interstitial C at the Σ11 (113)[1-10] symmetric tilt grain boundary in L12 Al3Sc, 0.9 solute atoms per nm² by r2SCAN (remark: not checked against measurements) → segregation energy from the same sort of site in bulk Al$_3$Sc (negative if bound) at the most stable site -0.43 eV